DFT results

Formula  Symmetry  Method  Remark  Formation energy [eV/atom]
Li₂PdIn  F4̄3m  PBEsol  -  -0.49
BaAu  Pnma  AM05  doubtful: it includes the strain energy of another functional's geometry  -0.65
PdAu₂In₄  R3̄m  SevenNet-l3i5 (machine-learned potential)  -  -0.29
VMo₃Se₇Te  P3m1  HSE06+D3(BJ)  doubtful: it includes the strain energy of another functional's geometry  -0.70
Cs2LuScS4  R-3m  vdW-DF-cx  doubtful: it includes the strain energy of another functional's geometry  -2.09
ZrNi₃Ge₂Si₂  Pm  HSE06  -  -0.40
MoTlO4  Cmmm  LDA  doubtful: it includes the strain energy of another functional's geometry  -1.64
RbK5P2  P3m1  r²SCAN  -  -0.33
Ga2Al2NP3  P3m1  HSE06  doubtful: it includes the strain energy of another functional's geometry  -0.51
NiSi2P3  Cm  PET-OMat-S (machine-learned potential)  -  -0.23
Ta2Rh3  I4/mmm  r²SCAN  doubtful: it includes the strain energy of another functional's geometry  -0.50
SnSb3  Pmm2  MS-PBEl  doubtful: it relaxed to a cell whose proportions differ from the given one's by over 8%  0.00